Simulation summary

Formula & Symmetry & Case & Theory & Surface energy [J/m2] \\
\hline
hexagonal Ga$_{2}$O$_{3}$ & P6$_{3}$/mmc & (10-11) slab & r²SCAN & 1.3 \\
La2GeS & R-3m & (10-14) surface & r2SCAN+rVV10 & 0.8 \\